Within HSE06@PBE, SiSe2 (C2, No. 5) is found to have a calculated direct band gap of 2.519 eV.
Within DFT-r2SCAN, AuHg (P6_3/mmc, No. 194) (constrained to the AuSn lattice) is found to have a DOS within ~0.2 eV of EF of 0.228 states/eV per atom and a mean Fermi velocity ⟨vF⟩ of 12.01 10⁵ m/s.